First-principles data

[r²SCAN+rVV10] clean W(110) surface, MoCl5 adsorbed on a full inhibitor layer of benzoic acid (bound by PhCOOH → C7H5O2* + ½ H2; 2.0 per nm²), simulation cell cross-section 1.48 nm² (remark: the inhibitors move aside, over an unknown barrier): closest Cl···W contact, Cl of the molecule to W of the surface = 2.49 Å, z(Mo, precursor) − z(top heavy atom, undisturbed layer) = 2.9 Å, total Bader charge of the adsorbed molecule = -0.73 e